Calculated properties

formula & symmetry & method & result \\
\hline
GeMo2Si3N8 & P3m1 & r²SCAN & electronic dielectric permittivity ε$_{el}$ (r2SCAN meta-GGA) 7.23 \\
Cs3RbNi4O8 & Cm & r²SCAN & maximum on-site magnetic moment 1.68 Bohr magnetons; magnetisation μ$_{0M}$ 0.00 T; energy of the lowest non-ferromagnetic order relative to the ferromagnetic state -145 meV per magnetic atom \\